## ordered GaP0.2As0.8 (R-3m)
HSE06 results
remark: doubtful
DOS within ~0.2 eV of EF: 0.407 states/eV per atom

## Ag3Bi2 (C2/m), on the lattice of Ag3In2
WC results
DOS within ~0.2 eV of EF: 0.386 states/eV per atom

## Al (Im-3m), 5 GPa
r²SCAN results
DOS within ~0.2 eV of EF: 0.370 states/eV per atom
mean Fermi velocity ⟨vF⟩: 16.53 10⁵ m/s

## Ti6ZnGa (Pm-3), +1.5% biaxial strain in the (001) plane
r²SCAN results
DOS within ~0.2 eV of EF: 0.801 states/eV per atom
energy difference ΔE with respect to the unstrained lattice: 5.123 meV atom⁻¹
avg. in-plane stress (+ = tension): 3.779 GPa

## CaCu2Sn2 (I4/mmm)
GGA-PBEsol results
DOS within ~0.2 eV of EF: 0.329 states/eV per atom

## InTiPt6 (P4/mmm)
LDA results
DOS within ~0.2 eV of EF: 0.548 states/eV per atom

## TaAu3 (Pmmn), fixed ZrAu3 cell
AM05 results
DOS within ~0.2 eV of EF: 0.385 states/eV per atom

## AgTmSe2 (R-3m), on the lattice of NaTmSe2
GGA-PBEsol results
DOS within ~0.2 eV of EF: 2.502 states/eV per atom
mean Fermi velocity ⟨vF⟩: 0.760 10⁵ m/s
spin polarisation in the vicinity of the Fermi level: -83.34 %
maximum site-projected spin moment: 1.504 Bohr magnetons

## TiRhAgAl (I-4m2)
r²SCAN+rVV10 results
DOS within ~0.2 eV of EF: 0.794 states/eV per atom
mean Fermi velocity ⟨vF⟩: 2.705 10⁵ m/s

## Co3Pt2Ni3 (R-3m)
r²SCAN results
DOS within ~0.2 eV of EF: 0.857 states/eV per atom
spin polarisation in the vicinity of the Fermi level: -68.00 %
maximum site-projected spin moment: 2.177 Bohr magnetons

## ScRhPtSn (I-4m2)
GGA-PBEsol results
DOS within ~0.2 eV of EF: 0.381 states/eV per atom
mean Fermi velocity ⟨vF⟩: 3.001 10⁵ m/s

## GeSi2C2Sn (I-4m2)
r²SCAN results
DOS within ~0.2 eV of EF: 0.125 states/eV per atom

## Mg3AuAg2 (P4/mmm)
M06-SX results
DOS within ~0.2 eV of EF: 0.210 states/eV per atom

## GdZnSi (P-6m2)
HISS results
DOS within ~0.2 eV of EF: 0.313 states/eV per atom
spin polarisation in the vicinity of the Fermi level: -8.24 %
maximum site-projected spin moment: 7.149 Bohr magnetons

## TiIrGa (P63/mmc)
r²SCAN results
DOS within ~0.2 eV of EF: 0.579 states/eV per atom
polycrystalline shear modulus in the Voigt-Reuss-Hill approximation: 47.23 GPa
Hill-averaged Young's modulus: 131.3 GPa
elastic constant C11: 336.1 GPa
elastic constant C12: 194.3 GPa
elastic constant C13: 124.6 GPa

## LaSb (P4/mmm)
r²SCAN results
DOS within ~0.2 eV of EF: 0.507 states/eV per atom
mean Fermi velocity ⟨vF⟩: 3.681 10⁵ m/s